Calculated properties

formula, space group, case, theory, result
CsSc5S8, "C2/m, no. 12", at 300 kelvin, r²SCAN, lattice thermal conductivity within one 100 nm grain (a) 1.5 W/(m K); lattice thermal conductivity within one 100 nm grain (b) 4.2 W/(m K); lattice thermal conductivity within one 100 nm grain (c) 1.1 W/(m K)
NbSe2Br2, "C2/m, no. 12", -, HSE06 with spin–orbit coupling, undoped conductivity over relaxation time (900 K) 0.00053 ×10¹⁸ per Ω m s